Simulation summary

When PbTiO3/YScO3 on SrTiO3(001) is calculated with a dielectric-dependent hybrid with spin–orbit coupling (remark: this method failed a lab check: barrier for electrons), the CBO (second layer − the first layer) is 3.26 eV.
When P63mc CdBr2(0001) [4H polytype] on P21/m PbTi3O7(001) is calculated with r²SCAN+rVV10, the work of separation (WoS) is 0.340 J m⁻², the shortest interatomic distance across the interface is 3.04 Å and the interface dipole is -0.574 eV.
When P4/nmm BiOCl(001) on P21/m PbTi3O7(001) is calculated with r²SCAN+rVV10 with HSE06 band edges, the VBO (film − the substrate) is -0.959 eV and the CBO (film − the substrate) is -0.882 eV.
We ran r²SCAN with HSE06 band edges on hafnium silicate with a BaPt metal gate (remark: a learned potential made the glass; doubtful) and found that its Schottky barrier Φ$_{p}$ is 4.99 eV.